Formula & Case & Method & Surface energy referenced to the bulk and molecular H₂ [J m⁻²] \\
\hline
3C-SiC(1 1 0) surface & 12.4 Å film, hydrogen-capped & PET-OMat-S+D3(BJ) (machine-learned potential) & 0.113 \\